Task: estimate the RPBE ΔSCF on r2SCAN+rVV10 geometries result for a surface Ni atom (bonded to 4 Si, and to Cl of the adsorbate; 0.1 Å above the adsorbate-free surface's top heavy atom; one of 2 alike) beside intact adsorbed PCl3 on pristine NiSi(010) in the Pnma setting with b as the smallest lattice parameter (at a coverage of 0.89/nm²) (remark: its lab check passed, but had no case like this; the thin slab distorts; the surface is metastable, as it has a lower form; at best metastable, as a reacted form is lower).
Answer: nickel 2p3/2 core-electron binding energy shift (ΔCEBE) from the same level in the substrate -0.77 eV